formula; case; theory; smallest distance between an oxygen atom and any rhodium atom [Å]; Bader charge qB of the O impurity [e]; V_Voronoi(O solute) [Å³]
asymmetric high-angle Σ27 GB in fcc Rh (35.4°) with (1 -4 1) and (-11 -4 5) terminating planes and interstitial O; site no. 1 of 146 in order of increasing energy from a machine-learning potential, 1.09 solutes per nm²; r2SCAN; 1.98; -0.88; 12.3